Q: What does DFT-r2SCAN give for bismuth at the nickel position in nickel monosilicide (NiSi) in No. 62?
A: The q_Bader(Bi) is 0.11 e, the Bi site moment, m(Bi) is 0 μ_B, the relaxation volume is 24.0 Å³, the minimum Bi-Si distance is 2.62 Å and the minimum Bi-Ni distance is 2.67 Å.

Task: estimate the DFT-r2SCAN result for a bismuth substitutional in wolfram (W) in No. 229.
Answer: q_Bader(Bi) -0.25 e, Bi site moment, m(Bi) 0 μ_B, relaxation volume 6.6 Å³ and minimum Bi-W distance 2.83 Å

Task: estimate the DFT-r2SCAN result for Bi substituting for Os at the I2 intrinsic stacking fault on (0001) in osmium (Os) in No. 194.
Answer: Bader charge of Bi at the site nearest the fault plane 0.55 e, nearest-neighbour distance of Bi at the site closest to the fault plane 2.814 Å, Q_Bader(Bi), far from the fault 0.62 e, Bi nearest-neighbour distance far from the fault plane 2.77 Å and relaxation volume far from the fault 8.2 Å³

Q: What does DFT-r2SCAN give for bismuth at the aluminum position in AlTiN2 in No. 141 (atomically ordered alloy)?
A: The q_Bader(Bi) is 1.61 e, the Bi site moment, m(Bi) is 0 μ_B, the relaxation volume is 17.6 Å³ and the minimum Bi-N distance is 2.23 Å.